Calculated properties

Q: What does rev-vdW-DF2 give for the band of the O-H stretch of OH bonded to Al and Hf (one mode per cell) at the reacting site after the step O-H* + AlMe3 → O-AlMe2* + CH4 on hydroxylated m-HfO2(-111) surface (OH coverage: 2.3 nm⁻² terminal, 2.3 nm⁻² bridging) (1.3 nm² supercell) (remark: such values missed their lab check in r2SCAN+rVV10; the product may have lower forms)?
A: The wave number (harmonic) is 3618 cm-1.

Task: estimate the binary-encounter-Bethe (BEB) theory on G0W0 levels//ωB97X-D3(BJ) result for gaseous Co(O)H2 (name: dihydridooxocobalt) (remark: not checked against measurements; a species has a lower, rearranged form).
Answer: electron collisional ionisation rate coefficient in a Maxwellian plasma with kT_e = 2 eV 1.1e-16 m³/s, electron collisional ionisation rate coefficient in a Maxwellian plasma with kT_e = 3 eV 9.8e-16 m³/s, electron collisional ionisation rate coefficient in a Maxwellian plasma with kT_e = 5 eV 6.8e-15 m³/s and electron collisional ionisation rate coefficient in a Maxwellian plasma with kT_e = 10 eV 3.6e-14 m³/s